First-principles data

According to r²SCAN, orthorhombic La2Pd9Al (Cmmm, no. 65) has a resistivity times mean free path along worst axis of 27.0 ×10⁻¹⁶ Ω m². According to r²SCAN, hexagonal Sc3Ga4Ge2 (P-62m, no. 189) has a resistivity times mean free path along worst axis of 33.9 ×10⁻¹⁶ Ω m². According to r²SCAN, BaNiSn2Ge (I4mm) has a resistivity times mean free path along worst axis of 24.8 ×10⁻¹⁶ Ω m². At the r2SCAN+rVV10 level, tetragonal Pd5AlI2 (I4/mmm, no. 139) shows a resistivity times mean free path along worst axis of 82.6 ×10⁻¹⁶ Ω m².